Formula & Symmetry & Case & Method & Remark & Result \\
\hline
Ga(SiCl$_{3}$)Cl$_{2}$⁺ → GaCl$_{2}$⁺ + SiCl$_{3}$ (gas phase) & - & - & ωB97M-V//ωB97X-D3(BJ) & not checked against measurements & dissociation energy at 0 K 1.21 eV \\
substoichiometric polar Pca2_1 Hf$_{0.25}$Zr$_{0.75}$O$_{2}$ with uncompensated oxygen vacancies occupying 4.69% of the O sublattice & - & σ = 0, single SQS configuration, Zr$_{24}$Hf$_{8}$O$_{61}$ & r2SCAN+rVV10 & not checked against measurements & Hill bulk modulus 200 GPa; Hill shear modulus 107 GPa \\
amorphous MoO$_{3}$ with 4.1 × 10¹⁴ OH/cm² (model of Mo native oxide) & - & H2 adsorbed, 1.46 nm² surface unit cell & r2SCAN+rVV10 & one patch of a glass that a learned potential made & change in the cell's dipole moment on adsorption (positive if its positive end points outward) 0.00 e Å; zero-point correction to the adsorption energy 0.07 eV; harmonic entropy of adsorption (250 °C, 1 bar) -83 J/(mol K) \\
amorphous HfO$_{2}$ with 6.7 OH per 100 Å² of surface & - & inhibitor layer of acetic acid (bound by AcOH + OH* → C2H3O2* + H2O), 1.19 nm² surface unit cell & HSE06-D3(BJ)//r2SCAN+rVV10 & r2SCAN+rVV10 missed its lab check on layers' densities and losses; one patch of a glass that a learned potential made & reaction energy per added molecule (from 0 to 0.8 per nm²) -0.54 eV; reaction energy per added molecule (from 0.8 to 1.7 per nm²) -0.57 eV; reaction energy per added molecule (from 1.7 to 2.5 per nm²) -0.59 eV; reaction energy per added molecule (from 2.5 to 3.3 per nm²) -0.52 eV; reaction energy per added molecule (from 3.3 to 4.2 per nm²) -0.67 eV; reaction energy per added molecule (from 4.2 to 5 per nm²) -0.02 eV \\
the gas-phase reaction MoO2Br2 + HOSiH2OSiH2OH → MoO(OSiH2OSiH2OH)(OH)Br2 & - & second reactant: a molecular model of a pair of neighbouring silanols; surface modeled: silica & r2SCAN-D4//ωB97X-D3(BJ) & not checked against measurements; the new group bends back onto the metal, which a surface may not allow & reaction enthalpy at 298 K -50.8 kJ/mol \\
gas-phase ion-pair formation e⁻ + Hf(NMe2)3(OMe) → Hf(NMe2)3⁺ + OCH3⁻ + e⁻ & - & - & PBE0-D3(BJ)//ωB97X-D3(BJ) & not checked against measurements & thermochemical threshold energy at 0 K 8.91 eV \\
amorphous Ga-Zn-O with Ga:Zn = 5:1 & - & O atom (bonded to 4 Ga; to 3 Ga without the defect; 2.91 Å from the defect) at an O vacancy holding one H (charge -1; as H on metal; the missing O was bonded to 3 Ga; nearest metals Ga at 1.5 Å, Ga at 1.7 Å, Ga at 1.9 Å, Ga at 3.3 Å and Ga at 3.5 Å) & HSE06 on r2SCAN geometries & such values missed their lab check; a learned potential made the glass; metals trap two of the electrons, and in HSE06 such forms are almost never as stable as charge +1 & quadrupole coupling C_Q of ¹⁷O 3.37 MHz \\
bare monoclinic ZrO2(-111) & - & etch step *ZrBr + HBr(g) → *ZrBr-Br + H (on 1 O) (HBr splitting its H-Br bond; once the site has reacted with 1 HBr), 1.33 nm² cell & HSE06-D3(BJ)//r2SCAN+rVV10 & not checked against measurements; a barrierless path may exist; a higher saddle may lie on the way; other bonds change too; the product isn't quite the equation's; the saddle covers only a later part of the step; the saddle covers only part of the step & reverse barrier 0.74 eV \\
reaction of Co(CH$_{2}$CHCH$_{2}$)(CO)$_{3}$ with N$_{2}$H$_{4}$ to form Co(NH$_{2}$NH)(CO)$_{3}$ and CH$_{3}$CHCH$_{2}$ in the gas phase & - & - & transition-state theory with Eckart tunneling on PBE0-D3(BJ)//ωB97X-D3(BJ) & the same calculation in ωB97M-V missed its lab check on rates & log10 of the rate constant in cm³ molecule⁻¹ s⁻¹ (100 °C, high-pressure limit) -26.0; log10 of the rate constant in cm³ molecule⁻¹ s⁻¹ (200 °C, high-pressure limit) -23.6; log10 of the rate constant in cm³ molecule⁻¹ s⁻¹ (300 °C, high-pressure limit) -22.0; log10 of the rate constant in cm³ molecule⁻¹ s⁻¹ (400 °C, high-pressure limit) -20.8 \\
wurtzite AlN(0001) thin film sandwiched between RuAl(110) electrodes under short-circuit conditions & - & 8 cation layers, CsCl-type RuAl pseudomorphic to the film, single ferroelectric domain, abrupt junctions & LDA on r2SCAN+rVV10 geometries & the same calculation in r2SCAN+rVV10 missed its lab check; the electrode is strained by up to 6.2%; an electrode reconstructed; includes any change in the interface's bonding & change in the electron barrier on polarization switching (pointing away from the electrode minus toward it) -0.28 eV \\
wurtzite GaN with Er on 4.17% of the cation sites & - & stress-free, one quasi-random Ga46Er2N48 cell, single domain & DFT (PBEsol) & not checked against measurements & elastic constant C11 325 GPa; elastic constant C12 127 GPa; elastic constant C13 99 GPa; elastic constant C33 350 GPa; elastic constant C44 86 GPa \\
NiAl(110) / TaN(0001) (WC type, Ta-terminated) coincidence interface containing interstitial B & - & 1.51 nm² of interface per solute atom, surface cell ratio 13:20, relative rotation 16.1°, residual TaN strain 1.5% / -0.6% & r2SCAN meta-GGA & not checked against measurements; an idealized interface, with no sites tried inside the TaN & segregation energy from an interstitial site in bulk NiAl (negative if bound) (most stable site) -3.33 eV \\
polar orthorhombic (Pca21) ZrO$_{2}$ with Sc on 6.25% of the cation sites and compensating vacancies on 1.56% of the O sites & - & ε = -1% (biaxial), (111) film, Zr$_{30}$Sc$_{2}$O$_{63}$ SQS supercell, uniform P reversal, oxygen moving across the cation planes via a Pbcm structure & r2SCAN+rVV10 & this method missed its lab check; real films switch at far lower fields & intrinsic coercive field from the path's steepest slope (forward) 14.6 MV/cm; intrinsic coercive field from the path's steepest slope (backward) 13.9 MV/cm \\
Si–N bond cleavage by aqueous HF$_{2}$⁻ in the silicon nitride cluster model SiF$_{3}$-NH$_{2}$ & - & 3 extra explicit H2O, [etchant] = 1 M, associative alternative to the lowest pathway found & PBE0-D3(BJ)/SMD//B3LYP-D4 & this method missed its lab check; rough, as a constrained structure stands in for a saddle; ωB97M-V's Si-N barriers are far below those from measured etch rates & Gibbs energy barrier at 25 °C (largest rise from the reactants or any minimum reached first) 61.6 kJ/mol \\
gaseous AlH2(NHtBu)⁻ & - & doublet, anion of: (tert-butylamido)dihydridoaluminium & ωB97X-D3(BJ) & the ion is at best metastable & zero-point energy 4.083 eV \\
layered hexagonal Al$_{0.67}$Sc$_{0.33}$N doped with 8.33 cat% Ga, held flat & - & pinned to the wurtzite polymorph's (0001) surface mesh, biaxial in-plane strain of +3%, cation disorder from a single Al$_{28}$Sc$_{16}$Ga$_{4}$N$_{48}$ SQS & r2SCAN+rVV10 & not checked against measurements & lattice constant a 3.364 Å; lattice constant c 4.390 Å \\
Al(CH$_{3}$)Br$_{2}$* → Al(CH$_{3}$)Br* + Br* on Al/Sc-terminated Al$_{3}$Sc(111) & - & - & optB88-vdW//rev-vdW-DF2 & this method puts whole depositions too far uphill & reaction energy (each species adsorbed separately) -0.17 eV \\
aqueous conversion of [Hf(C3H6NO2)(OH)3(H2O)] (distorted octahedral, singlet, ligand bound by 1 amine N and 1 carboxyl O) to [Hf(C3H7NO2)(OH)4(H2O)] (octahedral, singlet, ligand bound by 1 carboxyl O, protonated at amine N) & - & balanced by liquid water; ligand, in any protonation state: L-alaninate & ωB97M-V/SMD//B3LYP-D4 with no outer waters & not checked against measurements & standard Gibbs energy change at 25 °C 17.1 kJ/mol \\
oxidative addition (OA) saddle point of the gas-phase reaction MoCl$_{4}$ + H$_{2}$ → MoH$_{2}$Cl$_{4}$ & - & on the singlet surface & ωB97X-D3(BJ) & - & magnitude of the imaginary frequency 75 cm-1; total Hirshfeld charge on the first reactant's atoms 0.04 e \\
c-boron nitride & - & B vacancy, charge -1, spin 1, about Cs symmetry, nucleus: N with 3 B at 1.51 to 1.52 Å, with the most spin, mean of 2 alike & PBEsol on HSE06 geometries & not a gapped ground state in this method & isotropic ¹⁴N hyperfine coupling a 17.4 MHz; axial ¹⁴N hyperfine coupling b (A∥ = a + 2b) 12.4 MHz; quadrupole coupling eQVzz/h of ¹⁴N 0.88 MHz; net spin on the atom (in its Voronoi cell) 0.476 electrons \\
YAl$_{3}$ & P6$_{3}$/mmc & Y vacancy & RPBE + dilute-defect thermodynamics & not checked against measurements & effective formation energy at low temperature (stoichiometric crystal) 1.64 eV \\
gas-phase dissociation AlMe2(iPr) → AlMe2 + iPr & - & - & ωB97M-V//ωB97X-D3(BJ) & not checked against measurements & bond dissociation energy at 0 K 3.14 eV \\
unimolecular decomposition of SiFClBr$_{2}$(g) to SiFBr$_{2}$(g) and Cl(g) & - & - & CCSD(T)//ωB97X-D3(BJ) & not checked against measurements & bond dissociation energy at 0 K 4.69 eV \\
amorphous 1:1:4 indium-gallium-zinc oxide & - & O atom (bonded to 1 Ga and 2 Zn; 1.73 Å from the defect) at interstitial H (charge -1; as a hydroxyl; nearest metals Zn at 2.5 Å, Zn at 2.5 Å, Zn at 2.5 Å, Zn at 2.6 Å and Zn at 3.1 Å) & LAK on r2SCAN geometries & such values missed their lab check; a learned potential made the glass; metals trap two of the electrons, and in HSE06 such forms are almost never as stable as charge +1 & quadrupole coupling C_Q of ¹⁷O 2.18 MHz \\
otherwise clean Si (001)-2×1 surface with +1.5% in-plane lattice strain & - & reaction H* + H* → H2(g) (recombinative desorption) at neighbouring atoms of two dimers in one row (Si-H and Si-H), surface cell area 2.44 nm² & transition-state theory on RPBE//r2SCAN+rVV10 & r2SCAN+rVV10 missed its lab check on barriers; a bare dimer is flat rather than buckled in some state; on this stretched face a flat dimer may be lower & log10 of the rate constant of crossing the barrier in s⁻¹ (400 °C) -1.2; log10 of the rate constant of crossing the barrier in s⁻¹ (600 °C) 2.3; log10 of the rate constant of crossing the barrier in s⁻¹ (800 °C) 4.5; log10 of the rate constant of crossing the barrier in s⁻¹ (1000 °C) 6.0 \\
Mo(110) with 0.9 Cl per nm² on its terrace & - & etch step *MoCl2 + *Cl → MoCl3(g) (the Mo is an adatom, and takes Cl from the terrace), 1.12 nm² cell & r2SCAN+rVV10 & other bonds change too; the open-shell product is less sure & zero-point correction to the reaction energy (to the separated products) -0.04 eV \\
polar orthorhombic (Pca21) ZrO2 with N on 3.12% of the anion sites and F on 3.12% of the anion sites & - & σ = 0, Zr$_{32}$O$_{60}$N$_{2}$F$_{2}$ supercell & r2SCAN meta-GGA & - & mean static permittivity (at fixed strain) 25.2; static permittivity along the long axis a (at fixed strain) 21.8; static permittivity along b (at fixed strain) 26.4; static permittivity along the polar axis c (at fixed strain) 27.5 \\
gaseous Rh(OAc) & - & name: (acetato)rhodium & ωB97X-D3(BJ) & - & Hirshfeld charge on the Rh atom 0.41 e; Hirshfeld charge on the acetato ligand -0.41 e; Hirshfeld spin population on the Rh atom 1.86; Hirshfeld spin population on the acetato ligand 0.14 \\
gas-phase reaction MoOF4 + SiH(OSiH3)3 → MoO(Si(OSiH3)3)F3 + HF & - & second reactant: a molecular model of a hydride; surface modeled: silica & ωB97X-D3(BJ) & - & Mo-F distance (reacting bond in the first reactant) 1.84 Å; Mo-F Mayer bond order (reacting bond in the first reactant) 0.90; Hirshfeld charge on the Mo in the first reactant 1.13 e; H-Si distance (reacting bond in the second reactant) 1.47 Å; H-Si Mayer bond order (reacting bond in the second reactant) 0.97 \\
amorphous 3:2:1 indium-gallium-zinc oxide & - & Ga atom (bonded to 4 O at 1.81 to 1.88 Å) (the higher in coupling of 2 such), pristine, quenched model 2 & LAK on r2SCAN geometries & such values missed their lab check; a learned potential made the glass & quadrupole coupling C_Q of ⁷¹Ga 27.9 MHz \\
Au_6 cluster on α-cristobalite SiO$_{2}$(101) functionalized with F at 4.9 per nm² & - & most stable cluster geometry obtained, surface reaction not included & DFT (PBEsol) & the same calculation in r2SCAN+rVV10 missed its lab check; a cluster changed between flat and heaped in this method; the flat form isn't level & binding energy per atom against isolated adatoms (positive if bound) 2.13 eV; energy to detach one atom as an isolated adatom 3.40 eV; energy per atom relative to the bulk metal 1.49 eV; binding energy per atom against free atoms (positive if bound) 2.24 eV; energy to split into adsorbed clusters of 4 and 2 atoms 3.04 eV; energy to split into adsorbed clusters of 3 and 3 atoms 4.50 eV \\
amorphous InGaZnO4 of low density (5.24 g/cm³) & - & O atom (bonded to 2 In, 1 Ga and 1 Zn; 3.96 Å from the defect) at interstitial H (charge -1; as a hydroxyl; nearest metals Zn at 2.5 Å, In at 2.7 Å, In at 2.7 Å, Zn at 3.1 Å and In at 3.3 Å) & LAK on r2SCAN geometries & such values missed their lab check; a learned potential made the glass; it may ionize in a larger cell; metals trap two of the electrons, and in HSE06 such forms are almost never as stable as charge +1; includes a lasting rearrangement of the glass & quadrupole coupling C_Q of ¹⁷O -1.69 MHz \\